First-principles data

[PBEsol] hexagonal Co (cobalt) [P6_3/mmc, #194], brittle cleavage along a (0001) sheet of Re solutes occupying Co lattice sites, 4.78 Re per nm² or 1 per 4 primitive cells of the plane, neutral cell, cut between atomic planes 1.98 Å apart (remark: not checked against measurements): change in the work of rigid separation from the pure host value, per rhenium atom = 0.33 eV, theoretical cohesive strength for rigid-block separation = 38.4 GPa, peak traction change Δσ_max/σ_max,0 relative to the pure crystal = 5.9 %